crystal & symmetry & system & functional & remark & harmonic frequency [1/cm] \\
\hline
monoclinic hafnium oxide & P2₁/c & P_Hf center, charge +1, C1 symmetry, local vibrational mode: the 2nd highest of 4 & PBEsol at r2SCAN's lattice & its lab check passed, but had no case like this & 981 \\